DFT results

| crystal | symmetry | case | functional | remark | mean electron effective mass [electron masses] |
|---|---|---|---|---|---|
| SnWO5 | Cc | -1% uniaxial strain along [010] | TPSS | doubtful | 1.38 |
| rhombohedral Li2TaNbO6 | R-3 | +0.75% uniaxial strain along [1-100] | GGA-PBE | doubtful | 0.62 |